First-principles data

PBEsol on HSE06 geometries run on diamond cubic Si (Fd-3m), Ge on Si's site next to a vacancy of Si, charge +1, spin 1/2, about Cs symmetry, nucleus: Si with 4 Si at 2.35 to 2.36 Å, 3.84 Å from the atom with the most spin, mean of 2 alike (remark: sensitive to the k-mesh) finished: net spin on the atom (in its Voronoi cell) = 0.033 electrons